First-principles data

Formula  Space group  System  Functional  Result
ordered W0.5Mo0.5N  No. 25  (010) plane strained biaxially by +1%  PBE  lattice constant a 2.901 Å; lattice constant b 2.863 Å; lattice constant c 5.030 Å; density 12.24 g/cm³; mean distance to the nearest neighbour 2.185 Å; shortest distance from Mo to its first shell of neighbours 2.200 Å
V12AsP6  No. 174  -  PBE  lattice constant a 9.376 Å; lattice constant c 3.234 Å